| crystal | space group | case | method | remark | top zone-centre optical mode [cm⁻¹] |
|---|---|---|---|---|---|
| AsB2Sb | #160 | - | DFT (PBEsol) | without LO-TO splitting | 674 |
| InLa7 | #225 | +3% [110] uniaxial strain | DFT (PBEsol) | without LO-TO splitting | 100 |
| AlGaTaZn | #119 | - | MACE-MPA-0 (machine-learned potential) | without LO-TO splitting | 348 |
| P4Pd2Sr | #139 | - | PET-MAD-S 1.6 (machine-learned potential) | without LO-TO splitting | 502 |
| AlIrLi2O4 | #10 | - | HSE06 hybrid DFT | without LO-TO splitting | 639 |
| Ag2La3Ni | #123 | at the lattice parameters of Y3NiAg2 | DFT (PBEsol) | without LO-TO splitting | 145 |
| CuNi2Ru | #187 | ε_biax = +1% in the (11-20) plane | DFT (PBEsol) | without LO-TO splitting | 276 |
| NbS | P-6m2 | +2% biaxial strain in the (10-10) plane | DFT (PBEsol) | without LO-TO splitting | 352 |
| AgW5 | #65 | ε_biax = +1% in the (001) plane | MACE-MPA-0 (machine-learned potential) | without LO-TO splitting | 161 |
| Al2As4Ga3P | #160 | - | GFN1-xTB (tight binding) | without LO-TO splitting | 355 |
| MgPt5 | #65 | [100] axis strained by +1.5%, remaining dimensions unchanged | DFT (PBEsol) | without LO-TO splitting | 290 |
| BrCa2H2I | #99 | at the lattice parameters of Sr2H2BrI | r2SCAN meta-GGA | without LO-TO splitting | 927 |